formula  symmetry  case  functional  remark  result
MgHfPtZn  F4̄3m  -  r²SCAN  -  E_f -0.58 eV atom⁻¹
Zr₆NiSb₂ (112̄0)  P6̄2m  spin polarization neglected  r²SCAN  -  surface formation energy 1.63 J/m²
perovskite samarium scandate (112)  -  -  r²SCAN  4f levels left out  ionization potential (IP) 6.36 eV
Sr₃Ge₂Sb₄  Pc  -  r²SCANh  -  atomic volume 33.2 Å³/atom
Ti25Pd27Sn26  R3  -  r²SCAN  -  rigidity modulus 41 GPa; elastic modulus 112 GPa
In₂GaN₃  P6₁  -  G0W0 with spin-orbit coupling  -  calculated VBM–CBM gap 1.29 eV
K₂PbSnIBrCl₄ (1̄12)  P1̄  -  r²SCAN+rVV10  -  surface formation energy 0.21 J/m²
Sc₃Ge₆SbTe₁₂  P1̄  -  r²SCAN+rVV10  -  bulk modulus B 37 GPa